DFT results

CuAu-type copper indium sulfide | r2SCAN | magnetization M 0.00 μB/atom
MgHg2O2 [R-3m] | HSE06 | computed band gap 1.05 eV